Calculated properties

Crystal & Case & Method & Remark & Segregation energy from its most stable site in bulk Cu (negative if bound) (mean per solute atom) [eV] \\
\hline
S at the asymmetric 52.2° grain boundary (3 -4 0)/(2 -11 10) (Σ75) in fcc Cu & lowest arrangement found, 8.34 solute atoms per nm² & DFT (r2SCAN) & not checked against measurements; the solute changed the boundary's structure; a lower structure may exist & -1.22 \\